Calculated properties

| Crystal | Space group | System | Method | Remark | Result |
|---|---|---|---|---|---|
| orthorhombic ScLaO3 | - | n-type carriers | HSE06+SOC | - | thermopower S with 1e+18 carriers/cm³ at 900 K -723 μV K⁻¹; thermopower S with 1e+19 carriers/cm³ at 900 K -525 μV K⁻¹; thermopower S with 1e+20 carriers/cm³ at 900 K -331 μV K⁻¹; thermopower S with 1e+21 carriers/cm³ at 900 K -162 μV K⁻¹ |
| tetragonal Ga2MgGeN4 | I-42m, tetragonal | p-type transport | HSE06+SOC | - | thermopower S with 1e+18 carriers/cm³ at 900 K 798 μV K⁻¹; thermopower S with 1e+19 carriers/cm³ at 900 K 600 μV K⁻¹; thermopower S with 1e+20 carriers/cm³ at 900 K 403 μV K⁻¹; thermopower S with 1e+21 carriers/cm³ at 900 K 214 μV K⁻¹ |
| CuAu-type InCuS2 | - | n-type carriers | HSE06+SOC | - | thermopower S with 1e+18 carriers/cm³ at 900 K -402 μV K⁻¹; thermopower S with 1e+19 carriers/cm³ at 900 K -215 μV K⁻¹; thermopower S with 1e+20 carriers/cm³ at 900 K -80 μV K⁻¹ |
| orthorhombic LiRb2PO4 | Cmc21, orthorhombic | p-type transport | HSE06+SOC | The holes are so heavy that they may hop rather than move in bands, which the calculation assumes | thermopower S with 1e+18 carriers/cm³ at 900 K 843 μV K⁻¹; thermopower S with 1e+19 carriers/cm³ at 900 K 645 μV K⁻¹; thermopower S with 1e+20 carriers/cm³ at 900 K 446 μV K⁻¹; thermopower S with 1e+21 carriers/cm³ at 900 K 248 μV K⁻¹ |
| monoclinic Ag2SiTe3 | Cc, monoclinic | p-type transport | r2SCAN+SOC | The undoped crystal's own electrons and holes change the coefficient by 10 μV/K or more up to 10¹⁸ per cm³ at 600 K and up to 10¹⁹ at 900 K, and the second set's often at heavier doping and lower temperature too. Those values hang on the gap, and on giving electrons and holes the same relaxation time. r2SCAN usually makes a gap too narrow. HSE06 gives these bands a gap of 0.94 eV | thermopower S with 1e+18 carriers/cm³ at 900 K 38 μV K⁻¹; thermopower S with 1e+19 carriers/cm³ at 900 K 424 μV K⁻¹; thermopower S with 1e+20 carriers/cm³ at 900 K 273 μV K⁻¹; thermopower S with 1e+21 carriers/cm³ at 900 K 110 μV K⁻¹ |
| rhombohedral SnP3 | R-3m, rhombohedral | n-type carriers | HSE06+SOC | - | thermopower S with 1e+18 carriers/cm³ at 900 K 7 μV K⁻¹; thermopower S with 1e+19 carriers/cm³ at 900 K 7 μV K⁻¹; thermopower S with 1e+20 carriers/cm³ at 900 K 7 μV K⁻¹; thermopower S with 1e+21 carriers/cm³ at 900 K 9 μV K⁻¹ |
| orthorhombic BaCO3 | Pnma, orthorhombic | p-type transport | HSE06+SOC | - | thermopower S with 1e+18 carriers/cm³ at 900 K 810 μV K⁻¹; thermopower S with 1e+19 carriers/cm³ at 900 K 612 μV K⁻¹; thermopower S with 1e+20 carriers/cm³ at 900 K 414 μV K⁻¹; thermopower S with 1e+21 carriers/cm³ at 900 K 215 μV K⁻¹ |
| monoclinic GaC4N2H4Cl3 | C2/c, monoclinic | p-type transport | r2SCAN+SOC | - | thermopower S with 1e+18 carriers/cm³ at 900 K 821 μV K⁻¹; thermopower S with 1e+19 carriers/cm³ at 900 K 623 μV K⁻¹; thermopower S with 1e+20 carriers/cm³ at 900 K 424 μV K⁻¹; thermopower S with 1e+21 carriers/cm³ at 900 K 226 μV K⁻¹ |
| Ba3SeS2 | P-3m1 | electrons | r2SCAN+SOC | - | thermopower S with 1e+18 carriers/cm³ at 900 K -645 μV K⁻¹; thermopower S with 1e+19 carriers/cm³ at 900 K -447 μV K⁻¹; thermopower S with 1e+20 carriers/cm³ at 900 K -253 μV K⁻¹; thermopower S with 1e+21 carriers/cm³ at 900 K -91 μV K⁻¹ |
| tetragonal SnTiO4 | I-4m2, tetragonal | n-type carriers | r2SCAN+SOC | - | thermopower S with 1e+18 carriers/cm³ at 900 K -702 μV K⁻¹; thermopower S with 1e+19 carriers/cm³ at 900 K -503 μV K⁻¹; thermopower S with 1e+20 carriers/cm³ at 900 K -305 μV K⁻¹; thermopower S with 1e+21 carriers/cm³ at 900 K -115 μV K⁻¹ |
| rhombohedral Al3LiCs2F12 | R-3m, rhombohedral | p-type transport | HSE06+SOC | The holes are so heavy that they may hop rather than move in bands, which the calculation assumes | thermopower S with 1e+18 carriers/cm³ at 900 K 935 μV K⁻¹; thermopower S with 1e+19 carriers/cm³ at 900 K 737 μV K⁻¹; thermopower S with 1e+20 carriers/cm³ at 900 K 538 μV K⁻¹; thermopower S with 1e+21 carriers/cm³ at 900 K 340 μV K⁻¹ |
| orthorhombic TaAgS3 | Cmcm, orthorhombic | p-type transport | HSE06+SOC | - | thermopower S with 1e+18 carriers/cm³ at 900 K 92 μV K⁻¹; thermopower S with 1e+19 carriers/cm³ at 900 K 279 μV K⁻¹; thermopower S with 1e+20 carriers/cm³ at 900 K 180 μV K⁻¹; thermopower S with 1e+21 carriers/cm³ at 900 K 70 μV K⁻¹ |
| monoclinic DyO2H2Cl | P21/m, monoclinic | p-type transport | HSE06 | - | thermopower S with 1e+18 carriers/cm³ at 900 K 769 μV K⁻¹; thermopower S with 1e+19 carriers/cm³ at 900 K 570 μV K⁻¹; thermopower S with 1e+20 carriers/cm³ at 900 K 374 μV K⁻¹; thermopower S with 1e+21 carriers/cm³ at 900 K 192 μV K⁻¹ |
| hexagonal Mo3InSe3 | P63/m, hexagonal | p-type transport | HSE06+SOC | - | thermopower S with 1e+18 carriers/cm³ at 900 K -1 μV K⁻¹; thermopower S with 1e+19 carriers/cm³ at 900 K -1 μV K⁻¹; thermopower S with 1e+20 carriers/cm³ at 900 K -2 μV K⁻¹ |
| Sb2S3 | P-1 | electrons | HSE06+SOC | - | thermopower S with 1e+18 carriers/cm³ at 900 K -627 μV K⁻¹; thermopower S with 1e+19 carriers/cm³ at 900 K -430 μV K⁻¹; thermopower S with 1e+20 carriers/cm³ at 900 K -240 μV K⁻¹; thermopower S with 1e+21 carriers/cm³ at 900 K -90 μV K⁻¹ |
| Ca6Te5Se | C2/m | electrons | r2SCAN+SOC | - | thermopower S with 1e+18 carriers/cm³ at 900 K -630 μV K⁻¹; thermopower S with 1e+19 carriers/cm³ at 900 K -432 μV K⁻¹; thermopower S with 1e+20 carriers/cm³ at 900 K -238 μV K⁻¹; thermopower S with 1e+21 carriers/cm³ at 900 K -81 μV K⁻¹ |
| trigonal WAl2O6 | P-31m, trigonal | n-type carriers | r2SCAN+SOC | - | thermopower S with 1e+18 carriers/cm³ at 900 K -844 μV K⁻¹; thermopower S with 1e+19 carriers/cm³ at 900 K -645 μV K⁻¹; thermopower S with 1e+20 carriers/cm³ at 900 K -447 μV K⁻¹; thermopower S with 1e+21 carriers/cm³ at 900 K -249 μV K⁻¹ |
| Al5P3S3 | Pmm2 | holes | r2SCAN+SOC | - | thermopower S with 1e+18 carriers/cm³ at 900 K 710 μV K⁻¹; thermopower S with 1e+19 carriers/cm³ at 900 K 512 μV K⁻¹; thermopower S with 1e+20 carriers/cm³ at 900 K 312 μV K⁻¹; thermopower S with 1e+21 carriers/cm³ at 900 K 107 μV K⁻¹ |
| tetragonal Bi4AgF13 | I-4, tetragonal | p-type transport | r2SCAN+SOC | The holes are so heavy that they may hop rather than move in bands, which the calculation assumes | thermopower S with 1e+18 carriers/cm³ at 900 K 821 μV K⁻¹; thermopower S with 1e+19 carriers/cm³ at 900 K 622 μV K⁻¹; thermopower S with 1e+20 carriers/cm³ at 900 K 423 μV K⁻¹; thermopower S with 1e+21 carriers/cm³ at 900 K 220 μV K⁻¹ |
| monoclinic Y4Te3Se2S2 | C2/m, monoclinic | p-type transport | HSE06+SOC | - | thermopower S with 1e+18 carriers/cm³ at 900 K 751 μV K⁻¹; thermopower S with 1e+19 carriers/cm³ at 900 K 552 μV K⁻¹; thermopower S with 1e+20 carriers/cm³ at 900 K 354 μV K⁻¹; thermopower S with 1e+21 carriers/cm³ at 900 K 153 μV K⁻¹ |
| rhombohedral LuRbSe2 | R-3m, rhombohedral | n-type carriers | r2SCAN+SOC | - | thermopower S with 1e+18 carriers/cm³ at 900 K -672 μV K⁻¹; thermopower S with 1e+19 carriers/cm³ at 900 K -474 μV K⁻¹; thermopower S with 1e+20 carriers/cm³ at 900 K -279 μV K⁻¹; thermopower S with 1e+21 carriers/cm³ at 900 K -112 μV K⁻¹ |
| cubic AgPF6 | Fm-3m, cubic | n-type carriers | r2SCAN+SOC | - | thermopower S with 1e+18 carriers/cm³ at 900 K -580 μV K⁻¹; thermopower S with 1e+19 carriers/cm³ at 900 K -383 μV K⁻¹; thermopower S with 1e+20 carriers/cm³ at 900 K -194 μV K⁻¹ |
| monoclinic Sr2Zn3P2O14Te2 | P21/c, monoclinic | p-type transport | HSE06+SOC | The holes are so heavy that they may hop rather than move in bands, which the calculation assumes | thermopower S with 1e+18 carriers/cm³ at 900 K 781 μV K⁻¹; thermopower S with 1e+19 carriers/cm³ at 900 K 582 μV K⁻¹; thermopower S with 1e+20 carriers/cm³ at 900 K 383 μV K⁻¹; thermopower S with 1e+21 carriers/cm³ at 900 K 177 μV K⁻¹ |
| hexagonal PtBa | P63/mmc, hexagonal | n-type carriers | HSE06+SOC | - | thermopower S with 1e+18 carriers/cm³ at 900 K -21 μV K⁻¹; thermopower S with 1e+19 carriers/cm³ at 900 K -22 μV K⁻¹; thermopower S with 1e+20 carriers/cm³ at 900 K -27 μV K⁻¹; thermopower S with 1e+21 carriers/cm³ at 900 K -53 μV K⁻¹ |